Q: What does r2SCAN+rVV10 give for the band of the O-H stretch of hydrogen-bonded OH bonded to Si (the higher in wavenumber of 2 such; one mode per cell) at the reacting site before the step O-H* + SiMe3(NMe2) → O-SiMe2(NMe2)* + CH4 on SiO2 (amorphous, surface OH: 4.1 nm⁻²) (1.5 nm² cell) (remark: not checked against measurements; one small patch, and a learned potential made the glass)?
A: The IR intensity per cell with the field normal to the surface is 12 km/mol.

Task: estimate the GGA-PBEsol result for the band of the Si-N stretch of NH2 bonded to Si (mixed with the motion of the slab's own bonds; 3 modes per cell) at the reacting site before the step N-H* + MoO2Cl2 → N-MoO2Cl* + HCl on Si(100)-(2×1) with 0.5 ML NH2 and 0.5 ML H (one of each on every dimer, NH2 all on one side of the row) (1.2 nm² cell) (remark: not checked against measurements).
Answer: IR intensity per cell with the field normal to the surface 30 km/mol

Task: estimate the rev-vdW-DF2 result for the band of the antisymmetric C-H stretch of CH3 bonded to N (the 3rd highest in wavenumber of 3 such; 4 modes per cell) at the reacting site after the step O-H* + Hf(NEtMe)4 → O-Hf(NEtMe)3* + HNEtMe on Ge(100)-(2×1), with one OH and one H on each dimer, and every OH on the same side of the row (1.3 nm² cell) (remark: not checked against measurements; the product may have lower forms).
Answer: IR intensity per cell with the field normal to the surface 22 km/mol

Task: estimate the GGA-PBEsol result for the band of the O-H stretch of hydrogen-bonded OH bonded to two Al (7 modes per cell) on hydroxylated α-Al2O3(0001) (15.3 bridging OH/nm²) (1.4 nm² cell) (remark: not checked against measurements).
Answer: IR intensity per cell with the field normal to the surface 1.9 km/mol

Q: What does rev-vdW-DF2 give for the band of the O-H stretch of OH bonded to Hf and Zn (one mode per cell) at the reacting site after the step O-H* + ZnEt2 → O-ZnEt* + C2H6 on hydroxylated monoclinic HfO2(-111), with 2.3 terminal OH and 2.3 bridging OH per nm² (1.3 nm² cell) (remark: not checked against measurements; the product may have lower forms)?
A: The IR intensity per cell with the field normal to the surface is 5.9 km/mol.

Task: estimate the r2SCAN+rVV10 result for the band of the N-H stretch of NH bonded to C and Ru (one mode per cell) at the reacting site after the step aniline → NHPh* + H* (aniline dissociates at a bond to H) on clean Ru(0001) (1.0 nm² cell) (remark: not checked against measurements; the product may have lower forms).
Answer: IR intensity per cell with the field normal to the surface 0.4 km/mol

Q: What does GGA-PBEsol give for the band of the symmetric N-H stretch of weakly hydrogen-bonded NH2 bonded to Al (4 modes per cell) at the reacting site after the step N-H* + MoO2Cl2 → N-MoO2Cl* + HCl on NH2/H-terminated AlN(10-10) (one NH2 on each surface Al, one H on each surface N) (0.9 nm² cell) (remark: not checked against measurements; the product may have lower forms; rough, from few k-points)?
A: The integrated IR absorption intensity per cell, summed over both in-plane polarisations is 560 km/mol.

Task: estimate the rev-vdW-DF2 result for the band of the Si-H stretch of SiH3 bonded to C (the higher in wavenumber of 2 such; one mode per cell) at the reacting site after the step SiH4(g) → SiH3* + H* (at two bonded surface atoms (bare Si and bare C)) on otherwise H-passivated (11-20) surface of 4H-SiC (1.1 nm² cell) (remark: not checked against measurements; the product may have lower forms).
Answer: IR intensity per cell with the field normal to the surface 13 km/mol

Task: estimate the GGA-PBEsol result for the band of the rock of SiH2 bonded to Si (mixed with the wag of SiH2 bonded to Si; one mode per cell) at the reacting site after the step Si2H6(g) → Si2H5* + H* (at the two atoms of one dimer (bare Si and bare Si)) on clean Si0.75Ge0.25(001)-2×1 (2.4 nm² cell) (remark: not checked against measurements; the product may have lower forms).
Answer: IR intensity per cell with the field normal to the surface 9.3 km/mol

Task: estimate the GGA-PBEsol result for the band of the Al-As stretch of AsH bonded to Al and C (mixed with the motion of the slab's own bonds; one mode per cell) at the reacting site after the step AsH2C(CH3)3(g) → AsHC(CH3)3* + H* (at two bonded surface atoms (bare Al and bare As)) on clean AlAs(110) (1.4 nm² cell) (remark: not checked against measurements; the product may have lower forms).
Answer: IR intensity per cell with the field normal to the surface 4.6 km/mol

Task: estimate the rev-vdW-DF2 result for the band of the Si-N stretch of NH2 bonded to Si (mixed with the motion of the slab's own bonds; one mode per cell) at the reacting site after the step N-MoF5* + NH3 → N-MoF4(NH2)* + HF (earlier: MoF6 binds at N-H and loses F as HF; one surface proton had also moved) on β-Si3N4(0001) surface terminated with 6.0 NH2 and 6.0 NH per nm² (1.5 nm² cell) (remark: not checked against measurements; the product may have lower forms; less sure, as it couples to atoms that were held).
Answer: IR intensity per cell with the field normal to the surface 15 km/mol

Q: What does rev-vdW-DF2 give for the band of the O-H stretch of hydrogen-bonded OH bonded to Ga and In (one mode per cell) on amorphous InGaZnO4 with 6.9 OH per nm² (1.2 nm² cell) (remark: not checked against measurements; one small patch, and a learned potential made the glass)?
A: The IR intensity per cell with the field normal to the surface is 7.7 km/mol.